First-principles data

With r2SCAN+rVV10 with HSE06 band edges, we obtain for a vertical Bi2Te3/SnS2 heterostructure of monolayers (remark: this method failed a lab check: barrier for holes) a hole barrier from the lower sheet into the upper of -1.58 eV.

With r2SCAN+rVV10 with HSE06 band edges, we obtain for In2Se3-tet on GaS (remark: this method failed a lab check: barrier for holes) a hole barrier from the lower sheet into the upper of -1.33 eV.

With r2SCAN+rVV10 with HSE06 band edges, we obtain for a vertical WSe2/Bi2Te3 heterostructure of monolayers (remark: this method failed a lab check: barrier for holes) a hole barrier from the lower sheet into the upper of -0.361 eV.

Calculations on a vertical HfSe2/MoTeS heterostructure of monolayers with r2SCAN+rVV10 with HSE06 band edges (remark: this method failed a lab check: barrier for holes) yield a hole barrier from the lower sheet into the upper of -0.343 eV.

Calculations on ZrSe3 on Cu2WS4 with r2SCAN+rVV10 with HSE06 band edges (remark: this method failed a lab check: barrier for holes) yield a hole barrier from the lower sheet into the upper of -0.526 eV.

Calculations on a vertical Mo0.75W0.25Te2/MoTeSe heterostructure of monolayers with r2SCAN+rVV10 with HSE06 band edges (remark: this method failed a lab check: barrier for holes) yield a hole barrier from the lower sheet into the upper of -0.694 eV.

Calculations on a vertical MoTeS/PtTeS heterostructure of monolayers with r2SCAN+rVV10 with HSE06 band edges (remark: this method failed a lab check: barrier for holes) yield a hole barrier from the lower sheet into the upper of -0.172 eV.

With r2SCAN+rVV10 with HSE06 band edges, we obtain for a vertical Mo0.25W0.75S2/ZrSe2 heterostructure of monolayers (remark: this method failed a lab check: barrier for holes) a hole barrier from the lower sheet into the upper of -0.0144 eV.

With r2SCAN+rVV10 with HSE06 band edges, we obtain for a vertical PtTeSe/WSSe heterostructure of monolayers (remark: this method failed a lab check: barrier for holes) a hole barrier from the lower sheet into the upper of 0.348 eV.

Calculations on a vertical MgI2/ZrNI heterostructure of monolayers with r2SCAN+rVV10 with HSE06 band edges (remark: this method failed a lab check: barrier for holes) yield a hole barrier from the lower sheet into the upper of 1.39 eV.

Calculations on a vertical PbI2/SnS2 heterostructure of monolayers with r2SCAN+rVV10 with HSE06 band edges (remark: this method failed a lab check: barrier for holes) yield a hole barrier from the lower sheet into the upper of -0.581 eV.

With r2SCAN+rVV10 with HSE06 band edges, we obtain for a vertical WTe2/WSSe heterostructure of monolayers (remark: this method failed a lab check: barrier for holes) a hole barrier from the lower sheet into the upper of -0.507 eV.